Nb3CoRu2Si3 (space group Amm2, No. 38) | optB88-vdW (remark: doubtful: it includes the strain energy of another functional's geometry) | energy of mixing from NbRuSi and NbCoSi in the P-62m structure 3.271 meV/atom